Simulation summary

polar orthorhombic Hf₀.₅Zr₀.₅O₂ (space group 29) with a cation-site Ti fraction of 6.25%, epitaxially strained to the (111) plane of the polar phase at +2% biaxial strain, in its own lowest-energy orientation, single Hf₁₅Zr₁₅Ti₂O₆₄ SQS by LDA (remark: not checked against measurements) => total energy difference with respect to the Pca2_1 ferroelectric film 0.0 meV per formula unit
dinickel silicide (Ni₂Si) (Pnma), tungsten-on-nickel substitution (W_{Ni}), Ni (4c), 1NN: Si, 2.29 Å by LAK + defect scattering theory (remark: not checked against measurements) => direction-averaged residual resistivity per atomic percent in the dilute limit 35.4 μΩ cm per at.%
gas-phase reaction Y(tBu)Cl2 → YCl2 + tBu by a collision-limit estimate on PBE0-D3(BJ) (remark: not checked against measurements) => upper limit of log10 k∞ (k∞ in s⁻¹) at 200 °C -6.4, upper limit of log10 k∞ (k∞ in s⁻¹) at 300 °C -1.9, upper limit of log10 k∞ (k∞ in s⁻¹) at 400 °C 1.2
isolated neutral H–Co atom pair, lowest state found, referenced to the free atoms by scalar-relativistic ωB97M-V (remark: not checked against measurements) => pair potential V(r) at r = 0.05 Å 5399.3 eV, pair potential V(r) at r = 0.07 Å 3413.2 eV, pair potential V(r) at r = 0.1 Å 2018.6 eV, pair potential V(r) at r = 0.125 Å 1423.3 eV, pair potential V(r) at r = 0.15 Å 1054.5 eV, pair potential V(r) at r = 0.2 Å 628.5 eV
O interstitial in amorphous In-Zn-O (In:Zn = 1:3), defect of charge -1, O–Zn, O–In and O–In bonds 2.07, 2.10 and 2.22 Å long, respectively by r2SCAN (remark: a learned potential made the glass) => Bader partial charge on that oxygen -1.06 e
IGZO (InGaZnO₄) (P2/m), complex formed by a vacant oxygen site and a zinc-on-gallium antisite defect (Va_{O}–Zn_{Ga}), Ga and Zn ordered in rows, charge +1, on the O site with 2 Ga at 1.88 to 2.15 Å and 2 Zn at 1.97 Å, atom: Zn with 4 O at 1.92 to 2.13 Å, 2.2 Å from the defect by r2SCAN => ground-state Bader charge of Zn 1.28 e, Δq_Bader(Zn) relative to the pristine bulk -0.05 e
diamond (carbon), interstitial fluorine (Fᵢ), charge 0, 1 unpaired e⁻, defect conc. 1E20/cm³, temp. 300 K, BTE-RTA by r²SCAN + T-matrix and Boltzmann transport (remark: this method missed its lab check; leaves out scattering by the defect's spin or reorientation; rough, as an atom is too loosely held to be harmonic) => phonon frequency at 50% thermal conductivity accumulation 12 THz, phonon mean free path at 50% cumulative thermal conductivity 360 nm
the reactant complex of the gas-phase ligand exchange Ta(CH3)3Cl2 + Si2H6 → TaH(CH3)3Cl + SiH3SiH2Cl, singlet by PW6B95-D3(BJ)//ωB97X-D3(BJ) (remark: not checked against measurements) => H_rel (298 K, separated reactants as zero) -13.4 kJ mol⁻¹
Al adatom on Al/V-terminated D022 Al3V(112), ideal, unreconstructed surface by RPBE (remark: not checked against measurements; uses lower magnetic states in which it wasn't relaxed; this ideal face wouldn't be stable in equilibrium) => effective formation energy, measured from the perfectly stoichiometric bulk crystal at 300 °C 0.67 eV
reaction of HCl with the Si native oxide cluster model Si(OSiH₃)₃-H in water, breaking the Si–H bond, 1 M pre-complexed etchant, +3 explicit H2O, direct reaction, no adduct formed by PBE0-D3(BJ)/SMD//B3LYP-D4 (remark: this method missed its lab check) => Gibbs free energy barrier at 25 °C (largest rise from the reactants or any preceding minimum) 129.5 kJ mol⁻¹, log10 of the Eyring rate constant per bond (s⁻¹) at 25 °C and 1 M preassociated etchant -9.9
electron-induced dipolar dissociation of gaseous SiHClBrI into H⁻ and SiClBrI⁺ by B2GP-PLYP-D3(BJ)//ωB97X-D3(BJ) (remark: not checked against measurements) => thermochemical threshold at 0 K 10.58 eV
gaseous Sn(OtBu)2, name: bis(tert-butoxo)tin by ωB97M-V//ωB97X-D3(BJ) (remark: not checked against measurements) => ionization energy without geometry relaxation 8.85 eV, AIE 8.44 eV, vertical electron affinity (VEA) 0.37 eV, EA_ad 0.69 eV, VDE (anion) 0.97 eV
surface-bound Al(CH₃CH(CH₂)CH₃)2(Me-amd) on IrAl(110) terminated by both aluminum and iridium atoms, Me-amd: N,N'-dimethylacetamidinate by detailed balance with unit sticking on optB88-vdW//rev-vdW-DF2 (remark: the same calculation in rev-vdW-DF2 missed its lab check on binding energies) => log10 k_des (s⁻¹) at 200 °C -3.3, log10 k_des (s⁻¹) at 300 °C 1.1, log10 k_des (s⁻¹) at 400 °C 4.1
Ga/Ta co-substituted Hf₀.₅Zr₀.₅O₂ (monoclinic, P21/c) with cation fractions of 12.5% and 12.5%, respectively, cell and ions relaxed to zero stress, single Hf₁₂Zr₁₂Ga₄Ta₄O₆₄ SQS cell by r²SCAN+rVV10 (remark: not checked against measurements) => mean electronic dielectric constant 4.78
OH-terminated amorphous SiO₂ (4.1 OH nm⁻²), reaction O-H* + RuCp2 → O-Ru(C5H5)* + CpH (RuCp2 = bis(cyclopentadienyl)ruthenium) at a full inhibitor layer of bis(dimethylamino)dimethylsilane (bound by SiMe2(NMe2)2 + H* → SiC4H12N* + C2H7N; 2.1 per nm²), cell footprint 1.45 nm² by ωB97M-V//r²SCAN+rVV10 (remark: not checked against measurements; an unconfirmed saddle; one patch of a glass that a learned potential made; the slab has a lower form) => apparent activation energy relative to the separated reactants 1.78 eV, transition-state energy relative to the adsorbed state 2.60 eV, TS energy on the inhibited surface relative to that on the uninhibited surface, each at its best site 0.98 eV
(2×1)-reconstructed Si(100) surface with each dimer atom capped by one F, N atom (in N2, which has no bond to the surface; bonded to N; one of 2 alike) of reacted N2O (split into N2 (with no bond to the surface) and O (on Si)), surface coverage 0.85 nm⁻² by HSE06 ΔSCF on r²SCAN+rVV10 geometries (remark: not checked against measurements; other products may be lower; less sure, as electrons probably drifted into a level that the hole pulls down) => chemical shift ΔEb of the nitrogen 1s binding energy relative to nitrogen bonded to nitrogen in N₂O vapour -0.41 eV
180° domain wall on the (100) plane of Pca2_1 Hf₀.₅Zr₀.₅O₂, with the tetragonal pattern kept and the polar layers shifted by half a cell, cations ordered in planes that alternate along a by r²SCAN+rVV10 (remark: not checked against measurements) => domain-wall energy 435.5 mJ/m², energy barrier for collective wall migration by one step (O remains in its cation tetrahedron) 5.5 mJ/m², lattice depinning field of a rigid domain wall at 0 K for the path keeping oxygen in its cation tetrahedron 0.50 MV/cm, ΔP across the wall (O staying in its cation tetrahedron) 108.0 μC cm⁻², expansion normal to the domain wall 12 pm
non-resonant production of the Pd⁺/Br⁻ ion pair by electron impact on gaseous PdBr by CCSD(T)//ωB97X-D3(BJ) (remark: not checked against measurements; includes a large, rough spin-orbit shift) => thermochemical threshold at 0 K 7.38 eV
gaseous [ZnEt2]2 by PBE0-D3(BJ) => magnitude of the dipole moment 0.22 D, HOMO energy level -6.61 eV, calculated H-L gap 6.06 eV, zero-point vibrational correction 678.7 kJ mol⁻¹, absolute entropy at 298 K (standard state) 575 J/(mol K), harmonic wavenumber of the strongest infrared band 3021 cm-1
the gas-phase reaction MoHF3 → MoF2 + HF by ωB97M-V//PBE0-D3(BJ) (remark: not checked against measurements; spin-contaminated; the products need a change of spin) => ΔH^‡(298 K), single step 270.6 kJ mol⁻¹, GTS − G_reactants at 298 K and 1 bar, single step 264 kJ mol⁻¹, GTS − G_reactants at 500 K and 1 bar, single step 261 kJ mol⁻¹, GTS − G_reactants at 700 K and 1 bar, single step 259 kJ mol⁻¹
diamond-cubic Ge (Fd-3m), Cu on Ge's site, charge -3, no free-carrier scattering, 1e20 defects/cm³ by HSE06 (partly with r²SCAN force constants) + T-matrix and Boltzmann transport (remark: the same calculation in r2SCAN missed its lab check on dopants that give free carriers; from a small supercell, whose images affect the defect strongly) => lattice contribution to thermal conductivity at room temperature including boundary scattering with Lb = 20 nm 6.89 W/m-K, lattice contribution to thermal conductivity at room temperature including boundary scattering with Lb = 100 nm 13.4 W/m-K, lattice contribution to thermal conductivity at room temperature including boundary scattering with Lb = 1000 nm 22.8 W/m-K
surface reaction Mo((CH₃)₃CN)_ads → Mo_ads + (CH₃)₃CN_ads on Mo(321) by RPBE//rev-vdW-DF2 => energy barrier for the surface reaction from the adsorbed initial state 0.63 eV
corundum (alumina), arsenic-on-aluminum substitution (As_{Al}), charge -1, spin 1/2, about C3 symmetry, nucleus: Al with 6 O at 1.79 to 1.99 Å, 3.94 Å from the atom with the most spin, mean of 3 alike by DD-PBE0 on HSE06 geometries (remark: the isotropic part lacks core polarization) => isotropic hyperfine parameter a for ²⁷Al 1.66 MHz, axial hyperfine coupling constant b of ²⁷Al with A∥ = a + 2b 0.38 MHz
In–I bond scission on electron attachment to gas-phase InI giving In⁻ and neutral I by r²SCAN-D4//ωB97X-D3(BJ) (remark: not checked against measurements; an atom's spin-orbit lowering may be too small) => thermochemical threshold at 0 K 2.81 eV